When the Au3Ga2Al(001) surface in Pmmn, orthorhombic (film thickness 10.5 Å) is calculated with DFT-r2SCAN, the theoretical band gap is 0.0 eV. When the Mg2Cd2HgS5(010) surface in Cm, monoclinic (film thickness 6.1 Å) is calculated with DFT-HSE06, the theoretical band gap is 3.0 eV. When the CaY2As2(100) surface in P4/mbm, tetragonal (film thickness 7.8 Å) is calculated with sX-LDA (remark: doubtful: the gap is so narrow that the bands may be crossed or inverted), the theoretical band gap is 0.1 eV. We ran DFT-HSE06 on KCO in I4/mmm and found that its theoretical band gap is 3.5 eV. When the (010) surface of KBr2 in C2/m (9.8 Å film) is calculated with DFT-HSE06, the theoretical band gap is 3.3 eV. When the NbPdGa(110) surface in I4mm, tetragonal (film thickness 10.2 Å) is calculated with HISS, the theoretical band gap is 0.0 eV. We ran DFT-HSE06 on the ZnAs2(100) surface in P4_32_12, tetragonal (film thickness 8.0 Å) and found that its theoretical band gap is 0.7 eV. In experiments on bulk ZnAs2 (P21/c), the band gap is 0.92 eV. When the (010) surface of MgTe2 in Pnnm (10.6 Å film) is calculated with DFT (LDA), the theoretical band gap is 0.6 eV. When the (110) surface of La2IrPd in P4/mmm (5.0 Å film) is calculated with BLYP, the theoretical band gap is 0.0 eV. We ran HISS on Pb4SnSSe4 in C2/m, monoclinic and found that its theoretical band gap is 0.6 eV. When YScInN3 in Pmmn is calculated with HISS, the theoretical band gap is 2.8 eV. We ran TM on the MgHgS2(010) surface in Pna2_1, orthorhombic (film thickness 8.1 Å) and found that its theoretical band gap is 2.2 eV.